transition-state theory on RPBE//r²SCAN+rVV10 gives the reaction Cl* + H* → HCl(g) (recombinative desorption; both atoms leave one Si atom) with both atoms from the first of two neighbouring top atoms that aren't dimerised (SiH-Cl and SiH-H) on otherwise H-passivated Si(001) 2×1 strained −1.5% in plane (2.29 nm² simulation cell) (remark: r2SCAN+rVV10 missed its lab check on barriers) a log10 of k in 1/s for the activated step at a temperature of 400 °C of -2.6, a log10 of k in 1/s for the activated step at a temperature of 600 °C of 1.2, a log10 of k in 1/s for the activated step at a temperature of 800 °C of 3.6 and a log10 of k in 1/s for the activated step at a temperature of 1000 °C of 5.3.
transition-state theory on rev-vdW-DF2//r²SCAN+rVV10 predicts that the etch step (*O)2(*S)SiF + HF(g) + HF(g) → (*O)2SiF2 + *SH + HF(g) (HF breaking the Si-S back bond, with a second HF as the proton's relay; S in place of one of the site's O neighbours) on α-cristobalite SiO2(101) with 4.9 single silanols per nm² (1.63 nm² cell) (remark: r2SCAN+rVV10 missed its lab check on barriers) has a log₁₀ of the surface reaction rate constant k (s⁻¹) from the adsorbed state at 25 °C of -7.5, a log₁₀ of the surface reaction rate constant k (s⁻¹) from the adsorbed state at 250 °C of 0.6 and a log₁₀ of the surface reaction rate constant k (s⁻¹) from the adsorbed state at 600 °C of 4.9.
transition-state theory on RPBE//r²SCAN+rVV10 gives the reaction H* + H* → H2(g) (recombinative desorption) at the two atoms of one dimer (Si-H and Si-H) on otherwise clean Si(001)-2×1 in which one P atom sits in the nearest like top site that has no bond to the site (2.36 nm² simulation cell) (remark: r2SCAN+rVV10 missed its lab check on barriers) a log10 of k in 1/s for the activated step at a temperature of 400 °C of -4.2, a log10 of k in 1/s for the activated step at a temperature of 600 °C of -0.2, a log10 of k in 1/s for the activated step at a temperature of 800 °C of 2.4 and a log10 of k in 1/s for the activated step at a temperature of 1000 °C of 4.2.
transition-state theory on rev-vdW-DF2//r²SCAN+rVV10 gives the reaction O-H* + O-Hf(NEtMe)3* → (O)2Hf(NEtMe)2* + HNEtMe (later ligand exchange; following O-H* + Hf(NEtMe)4 → O-Hf(NEtMe)3* + HNEtMe; the grafted Hf is bonded to two O and one OH of the surface) on hydroxylated monoclinic ZrO2(001) with 7.5×10¹⁴ cm⁻² bridging OH groups (1.07 nm² simulation cell) (remark: r2SCAN+rVV10 missed its lab check on barriers) a log10 of k in 1/s for the activated step at a temperature of 100 °C of 9.0, a log10 of k in 1/s for the activated step at a temperature of 200 °C of 9.8, a log10 of k in 1/s for the activated step at a temperature of 300 °C of 10.3 and a log10 of k in 1/s for the activated step at a temperature of 400 °C of 10.7.